crystal, system, method, remark, "Co 2p3/2 binding energy (referenced to the Fermi level, calibrated to one measured line) [eV]"
bare Co(0001), "surface Co atom (bonded to 9 Co, and to N of the adsorbate; 0.2 Å above the adsorbate-free surface's top heavy atom; one of 2 alike) beside the adsorbed product of the step SiH3(NiPr2) → SiH3* + NiPr2*, coverage 1.19 per nm²", r2SCAN ΔSCF on r2SCAN+rVV10 geometries, "its lab check passed, but had no case like this; its calibration, in a metal, may not carry over; the product may have lower forms; about the mean of a spin-split line", 778.39